DFT results

| Crystal | Space group | Method | Result |
|---|---|---|---|
| CsScH2P2O8 | P21/c, monoclinic | r2SCAN | calculated direct gap E_g,dir 5.611 eV |
| In5N2As2Sb | Cm, monoclinic | r2SCAN | mean density of states in a window of roughly ±0.2 eV centred on E_F 0.093 states/eV per atom |
| Fe2Pt2PdNi2 | C2/m, monoclinic | r2SCAN | net magnetization 1.24 Bohr magnetons per atom |
| Mg5Pd4Fe | P4/mmm, tetragonal | r2SCAN | density 6.376 g/cm^3; mean nearest-neighbour distance 2.733 Å; length of lattice vector a 3.033 Å; c-axis lattice parameter 17.08 Å; ⟨d_NN⟩ (Fe site, 8-fold coordination) 2.801 Å |